| Formula | Symmetry | Case | Method | Remark | Ionization potential [eV] | expt. |
|---|---|---|---|---|---|---|
| GeHfO3 | - | sheet | DFT-PBEsol | - | 5.80 | - |
| BiSbI2Br4 | - | isolated sheet | DFT-PBE | - | 6.62 | - |
| Sn2CGe | R3m | (11-20) surface, 3.9 Å film | DFT (LDA) | - | 4.72 | - |
| wurtzite indium(III) nitride(10-10) surface | - | 6.1 Å film | r²SCAN+rVV10 | - | 5.31 | - |
| wurtzite InAs | P63mc | (10-10) surface, 14.9 Å film | DFT-HSE06 | - | 5.21 | InAs (F-43m): ionisation energy 5.3 eV (photoemission threshold) |
| Sr2MgB2O6(100) surface | No. 12 | 8.0 Å film | HSE06@PBE | - | 5.74 | - |
| MoSe2 | - | sheet | BLYP | - | 5.15 | - |
| ZnSnO3 (zinc tin trioxide) | No. 12 | (001) facet, 15.3 Å film | DFT-PBE | - | 7.70 | - |
| monoclinic silver(I) carbonate(001) surface | - | 15.0 Å film | DFT-PBE | - | 6.10 | - |
| GeSiO4(001) surface | No. 14 | 7.0 Å film | HSE06@PBE | - | 8.52 | - |
| cubic diamond (carbon) | - | (111) facet, 6.2 Å film, hydrogen-capped | optB88-vdW | - | 3.92 | - |
| PbBr2 | P63mc | sheet, 1 layer | DFT (LDA) | - | 7.28 | - |
| Si2CGe(11-20) surface | No. 156 | 6.8 Å film | DFT (LDA) | - | 4.66 | - |
| Mg2Cl3Br(11-20) surface | No. 187 | 4.3 Å film | PBE+D3(BJ) | - | 7.03 | - |
| rhombohedral chromium(III) bromide | - | isolated sheet, 1 layer | DFT (LDA) | - | 5.99 | - |
| CdMnS2(11-20) surface | No. 160 | 6.1 Å film | DFT-HSE06 | not the ground state | 5.70 | - |
| Al5PAs3Sb(010) surface | No. 44 | 6.1 Å film | HSEsol | doubtful: the cell's symmetry or starting geometry may have kept it from a lower structure | 5.40 | - |
| AgCuIn2S4 | I-4 | (100) surface, 8.4 Å film | DFT-PBEsol | - | 5.07 | - |
| InTe (indium(II) telluride) | No. 160 | isolated sheet, 3 layers | DFT (LDA) | doubtful | 5.12 | - |
| SrCaTi2O6(100) surface | No. 121 | 10.9 Å film | DFT-r2SCAN | - | 6.52 | - |
| In4Se3S | C2/m | sheet, 1 layer | HSE06@PBE | doubtful | 6.51 | - |
| wurtzite boron nitride(10-10) surface | - | 6.6 Å film | revTPSS | - | 5.75 | - |
| InGa4As5 | Imm2 | (100) surface, 8.3 Å film | WC | - | 4.92 | - |
| Al2NP(11-20) surface | No. 160 | 7.0 Å film | revPBE | - | 5.22 | - |
| quartz (silicon dioxide) | No. 154 | (0001) facet, 7.4 Å film | DFT-PBE | - | 8.44 | SiO2 (amorphous): ionisation energy 9.4 eV |
| PdSeS(100) surface | No. 29 | 5.8 Å film | DFT-HSE06 | - | 6.02 | - |
| GaAlP2 | P3m1 | (11-20) surface, 5.8 Å film | PBE+D3(BJ) | - | 5.74 | - |
| trigonal Te | P3121 | (0001) surface, 11.9 Å film | PBEsol+D3 | - | 5.23 | Te (P3121): ionisation energy 4.9 eV (photoemission threshold) |
| CdTeMoO6 | P-421m | sheet, 2 layers | PBE+D3(BJ) | - | 8.04 | - |
| CaC2-type barium dioxide(001) surface | - | 6.8 Å film | DFT-r2SCAN | - | 4.64 | - |
| SnS2 | - | neutral Sn-on-S antisite in a sheet, 36-atom cell | DFT-HSE06 | doubtful | 6.01 | - |
| BiSb3S3Te3 | - | substitutional Se on the Te site (Se_Te) (site 1 of 3) in a sheet, 1 in 6 | PBEsol+D3 | doubtful | 5.07 | - |